Calculated properties

Task: estimate the rVV10 result for Al2FeHf2Ir2Mn (P-4m2).
Answer: net spin moment 0.12 μB/atom